We ran r2SCAN on RbSc2Hf5N8 (R-3m) and found that its G-modulus is 127 GPa and its Young modulus is 312 GPa.

When WCrCo2B2 (Pmn2_1) is calculated with r2SCAN, the G-modulus is 183 GPa and the Young modulus is 454 GPa.

We ran r2SCAN+rVV10 on Na2GeSe3 (P2_1/c) and found that its G-modulus is 10 GPa and its Young modulus is 26 GPa.

We ran r2SCAN+rVV10 on RbGaGe4Se10 (I-4) and found that its G-modulus is 6 GPa and its Young modulus is 16 GPa.

We ran r2SCAN on Mo3ReSi8 (C2/m) and found that its G-modulus is 182 GPa and its Young modulus is 430 GPa.

We ran r2SCAN on AcAl4 (Imma) and found that its G-modulus is 41 GPa and its Young modulus is 101 GPa.

When Sc2Se (P4/nmm) is calculated with r2SCAN, the G-modulus is 55 GPa and the Young modulus is 134 GPa.

We ran PBEsol on Lu4Hf6Ga2N5 (C2/m) and found that its G-modulus is 105 GPa and its Young modulus is 258 GPa.

When Hf2Ta2C3As (P6_3/mmc) is calculated with PBEsol, the G-modulus is 154 GPa and the Young modulus is 382 GPa.

We ran r2SCAN on delafossite CuAlO2 (R-3m) and found that its G-modulus is 89 GPa and its Young modulus is 230 GPa.

When K2BaHfW2O9 (P3m1) is calculated with r2SCAN, the G-modulus is 120 GPa and the Young modulus is 299 GPa.

When In4PbBi2Te (P4mm) is calculated with r2SCAN+rVV10, the G-modulus is 9 GPa and the Young modulus is 24 GPa.

We ran r2SCAN on Co3Ni2Al3 (P4/mmm) and found that its G-modulus is 94 GPa and its Young modulus is 239 GPa.

When YHf2Au7 (Pmmn) is calculated with r2SCAN, the G-modulus is 40 GPa and the Young modulus is 108 GPa.

When Ta18As5Se4 (P4/nmm) is calculated with r2SCAN+rVV10, the G-modulus is 77 GPa and the Young modulus is 183 GPa.

When KCa4P2Br3 (R-3m) is calculated with r2SCAN, the G-modulus is 21 GPa and the Young modulus is 52 GPa.

We ran r2SCAN on AgNi2O4 (P2/m) and found that its G-modulus is 38 GPa and its Young modulus is 99 GPa.

When In4Al2S9 (P2_1) is calculated with r2SCAN+rVV10, the G-modulus is 18 GPa and the Young modulus is 47 GPa.

When VAs2 (C2/m) is calculated with r2SCAN, the G-modulus is 102 GPa and the Young modulus is 242 GPa.

When Sr2LuNbO6 (P21/c) is calculated with r2SCAN, the G-modulus is 84 GPa and the Young modulus is 213 GPa.

We ran r2SCAN on Be7C2N2 (Fd-3m) and found that its G-modulus is 227 GPa and its Young modulus is 504 GPa.

We ran r2SCAN on NdNb3O9 (Pna2_1) and found that its G-modulus is 91 GPa and its Young modulus is 234 GPa.

When ZnAlON (P2_1/c) is calculated with r2SCAN, the G-modulus is 69 GPa and the Young modulus is 182 GPa.

We ran r2SCAN on Mg3Zn16AlO(OH)20F19 (P1) and found that its G-modulus is 46 GPa and its Young modulus is 121 GPa.